First-principles data

According to GGA-PBEsol, HfSSe (Cm) has a mean distance from the Hf site to its 6 nearest neighbours of 2.592 Å.